r2SCAN meta-GGA gives Y4InGaN2 [P-6m2, #187] an elastic constant C33 of 164.1 GPa, an elastic constant C44 of 59.15 GPa, a Poisson's ratio (Hill average) of 0.253, a longitudinal speed of sound in a polycrystal of 5.383 km/s, a transverse speed of sound in a polycrystal of 3.096 km/s and an elastic Debye temperature of 373.9 K.